compound & symmetry & method & result \\
\hline
Y$_2$Ge$_2$O$_7$ & No. 12 & mBEEF & calculated E$_{gap}$ 4.93 eV \\
Sc$_4$SbS$_4$ & No. 87 & GGA-PBEsol & formation energy -1.74 eV per atom \\